Calculated properties

According to rev-vdW-DF2, SnGe$_4$STe$_4$ in R3m has a computed min. direct gap of 0.606 eV. At the LDA level, a sheet of Al2InGaTeSe3 shows a computed min. direct gap of 1.828 eV. At the mBJ level, cubic caesium lead fluoride in Pm-3m (uniaxially strained by +0.5% along [111]) shows a computed min. direct gap of 3.564 eV. Experiment gives InN (P63mc) a band gap of 0.7 eV (wurtzite, 298 K, approximate). According to r²SCAN, wurtzite indium mononitride (remark: doubtful: the gap is so narrow that the bands may be crossed or inverted) has a computed min. direct gap of 0.021 eV. At the r²SCAN level, anhydrous lithium hydroxide (LiOH) in P4/nmm ((001) in-plane biaxial strain of +2%, no out-of-plane cell relaxation) shows a computed min. direct gap of 4.776 eV. According to r²SCAN, WSTe in R3m has a computed min. direct gap of 1.768 eV. At the GGA-PBEsol level, BiNaF6 in Fm-3m shows a computed min. direct gap of 2.834 eV. At the PBE0@PBE level, Li2AgAlN2 in Pmn21 shows a computed min. direct gap of 2.170 eV.